AlAsO₃ in R3̄
functional: r²SCAN0
remark: without LO-TO splitting
ω_max(Γ): 853 cm^-1

AgCuZnSnSe4 in I-4
functional: r²SCAN+rVV10
cell volume per atom: 24.3 Å³/atom

Sc6Ru5Ag in P-3m1
functional: r²SCAN
shear elastic modulus: 57 GPa
Young's modulus: 151 GPa

Ca₂FeO₃Br in P4/nmm
functional: r²SCAN
ΔH_f: -2.52 eV per atom

GaSiTe₃ in P3̄1m, (101̄0) slab
functional: r²SCAN+rVV10
surface energy σ: 0.26 J/m^2

Li₃Zn₃Ti₆O₁₆ in P2₁, (001) slab
functional: r²SCAN
valence band maximum below the vacuum level: 3.46 eV

BiSc₃Te₂ in R3̄m
functional: r²SCAN
electron-phonon resistivity at 300 K: 34.7 μΩ cm

GdCu₄In in F4̄3m
functional: r²SCAN
cell volume per atom: 15.6 Å³/atom

stannite CuZn₂InS₄
functional: vdW-DF-cx
density: 4.49 g/cm³
energy above the convex hull of competing phases: 5 meV atom⁻¹

NaAgPdSe₂ in C2/m
functional: r²SCAN+rVV10
cell volume per atom: 22.8 Å³/atom

In₃AsS₃ in R3m
functional: r²SCAN
cell volume per atom: 26.6 Å³/atom

Th₃Si₂ in P4/mbm
functional: the Boltzmann equation for a metal (on r²SCAN's electron-phonon coupling, with PBEsol's spin-orbit correction)
electron mean free path λ at 300 K (r2SCAN, with any SOC correction): 3.8 nm
resistivity due to electron-phonon scattering at 300 K: 66.57 μΩ cm
Drude relaxation time at 300 K (r2SCAN, with any spin-orbit correction): 9.3 fs
resistivity along the most resistive direction divided by that along the least resistive (r²SCAN, any spin-orbit correction included): 1.58
ρ_ph(300 K) along the best-conducting direction (r2SCAN, SOC-corrected where applicable): 58.47 μΩ cm